Simulation summary

Compound  Space group  Method  Optical absorption per unit volume of a small spherical particle in water between 400 and 700 nm [μm²/μm³]  Optical absorption per unit volume of a small spherical particle in water between 700 and 1350 nm [μm²/μm³]
CuZr2S4  Fd-3m  r2SCAN  17  6.6